DFT (r2SCAN) gives La$_3$Pd$_4$Si$_4$ [Immm] an ε$_1$ at 633 nm of -0.84 and an absorptive part ε$_2$ of the complex permittivity for 633 nm light of 8.3.
DFT (r2SCAN) predicts that Sr$_3$Pt$_2$P$_3$ [Cmcm] has an ε$_1$ at 633 nm of 6.9 and an absorptive part ε$_2$ of the complex permittivity for 633 nm light of 8.0.
DFT (r2SCAN) predicts that YAgAu$_4$Al$_2$ [R$\bar{3}$m] has an ε$_1$ at 633 nm of -13 and an absorptive part ε$_2$ of the complex permittivity for 633 nm light of 11.
DFT (r2SCAN) predicts that Zr$_3$ZnAl$_3$ [C2/m] has an ε$_1$ at 633 nm of 2.8 and an absorptive part ε$_2$ of the complex permittivity for 633 nm light of 17.
DFT (r2SCAN) gives La$_2$Pt$_4$As$_3$P [P$\bar{4}$m2] an ε$_1$ at 633 nm of 3.1 and an absorptive part ε$_2$ of the complex permittivity for 633 nm light of 15.
DFT (r2SCAN) gives Mg$_2$Ni$_2$Ga [C2/c] an ε$_1$ at 633 nm of -6.6 and an absorptive part ε$_2$ of the complex permittivity for 633 nm light of 18.
DFT (r2SCAN) gives Sr$_2$RhPdGa$_4$ [Amm2] an ε$_1$ at 633 nm of -7.7 and an absorptive part ε$_2$ of the complex permittivity for 633 nm light of 10.
DFT (r2SCAN) gives DyZnIn [P6$_3$/mmc] an ε$_1$ at 633 nm of -1.5 and an absorptive part ε$_2$ of the complex permittivity for 633 nm light of 12.
DFT (r2SCAN) gives LaNi$_2$Zn$_5$ [Immm] an ε$_1$ at 633 nm of -11 and an absorptive part ε$_2$ of the complex permittivity for 633 nm light of 14.
DFT (r2SCAN) predicts that Nb$_5$Ir$_4$Zn [P4/mmm] has an ε$_1$ at 633 nm of 14 and an absorptive part ε$_2$ of the complex permittivity for 633 nm light of 24.
DFT (r2SCAN) predicts that Mg$_3$Au$_4$Ge [R$\bar{3}$m] has an ε$_1$ at 633 nm of -24 and an absorptive part ε$_2$ of the complex permittivity for 633 nm light of 31.
r2SCAN+rVV10 predicts that AmOI [P4/nmm] has an ε$_1$ at 633 nm of 4.9 and an absorptive part ε$_2$ of the complex permittivity for 633 nm light of 0.81.